Calculated properties

formula  space group  case  functional  remark  average nearest-neighbor distance [Å]  z_max − z_min of the slab's atomic positions [Å]  shortest nearest-neighbor distance [Å]
Au4Si  C2221  (001) surface, 3.9 Å film  r2SCAN  -  2.556  2.781  2.436
Hf5Rh4Cu  P4/mmm  (110) surface, 6.9 Å film  r2SCAN  -  2.719  4.729  2.628
Ca2AuGa  Amm2  (010)-oriented surface, 8.2 Å thick layer  r2SCAN  -  2.809  6.298  2.512
Hg2STe  I-42d  (110) surface, 6.6 Å film  r2SCAN  -  2.580  5.162  2.482
Sr2P  R-3m  (11-20)-oriented surface, 8.9 Å thick layer  r2SCAN  -  2.893  6.466  2.836
ZrAg5  C2/m  (110)-oriented surface, 11.0 Å thick layer  r2SCAN  -  2.827  9.992  2.766
Cu2NiO3  Pmmn  (100)-oriented surface, 7.9 Å thick layer  r2SCAN  not the ground state  1.901  5.987  1.853
CaZn2Sn2  I4/mmm  (100) surface, 4.5 Å film  r2SCAN  -  2.699  2.371  2.446